Ni3Ru (space group Pm-3m, cubic), fixed RuPd3 cell by r²SCAN -> average distance from each atom to its closest neighbor 2.741 Å, ⟨d⟩ from the Ni site to its 12 NNs 2.741 Å
Bi2GeO5 (space group Cmc2_1, orthorhombic), +2% biaxial strain parallel to (100), zero out-of-plane strain by r²SCAN -> average distance from each atom to its closest neighbor 1.957 Å, minimum distance from O to its nearest neighbors 1.740 Å, longest O–neighbour distance in the first coordination sphere 2.817 Å
MnSe4Sn (space group P2/m, monoclinic), spin spiral, turn angle 90° by rVV10 -> average distance from each atom to its closest neighbor 2.570 Å
S6Se4TaTi4 (space group P3m1, trigonal), fixed TaSn4S6Se4 cell by r2SCAN+rVV10 -> average distance from each atom to its closest neighbor 2.527 Å, ⟨d⟩ from the Ti site to its 6 NNs 2.525 Å
ScVTa2O8 (space group P2), +3% biaxial strain in the (001) plane, other dimensions held by r²SCAN -> average distance from each atom to its closest neighbor 1.977 Å, minimum distance from O to its nearest neighbors 1.914 Å, longest O–neighbour distance in the first coordination sphere 2.206 Å
AlAu2BaGa (space group Pmm2, orthorhombic), strained +3.6% in shear between [010] and [001] by r²SCAN -> average distance from each atom to its closest neighbor 2.787 Å, minimum distance from Au to its nearest neighbors 2.601 Å, longest Au–neighbour distance in the first coordination sphere 2.712 Å
CSi5Sn4 (space group R3m, rhombohedral), +1% biaxial strain parallel to (11-20), zero out-of-plane strain by r²SCAN -> average distance from each atom to its closest neighbor 2.420 Å, minimum distance from Sn to its nearest neighbors 2.222 Å, longest Sn–neighbour distance in the first coordination sphere 2.632 Å
Ir2Nb3Zr3 (space group Pmm2, orthorhombic), strained +1.12% in shear between [100] and [001] by r²SCAN -> average distance from each atom to its closest neighbor 2.680 Å, minimum distance from Nb to its nearest neighbors 2.594 Å, longest Nb–neighbour distance in the first coordination sphere 3.242 Å
ordered Hf0.75Ti0.25Fe2 (space group R3m, rhombohedral), +1.5% biaxial strain parallel to (10-10), zero out-of-plane strain by GGA-PBEsol (remark: doubtful) -> average distance from each atom to its closest neighbor 2.557 Å, minimum distance from Hf to its nearest neighbors 2.813 Å, longest Hf–neighbour distance in the first coordination sphere 3.030 Å
AlTa3 (space group P4/mmm, tetragonal), fixed V3Al cell by r²SCAN -> average distance from each atom to its closest neighbor 2.604 Å, mean distance between the Ta site and its first-shell neighbors 2.641 Å
MgLi3 (space group Pm-3m), on the lattice of MgGa3 by GGA-PBEsol -> average distance from each atom to its closest neighbor 2.930 Å, ⟨d⟩ from the Li site to its 12 NNs 2.930 Å
Cu2CdSiSe2Te2 (space group Fmm2), -2.25% biaxial strain in the (100) plane, other dimensions held by HSE -> average distance from each atom to its closest neighbor 2.422 Å, minimum distance from Cu to its nearest neighbors 2.415 Å, longest Cu–neighbour distance in the first coordination sphere 2.540 Å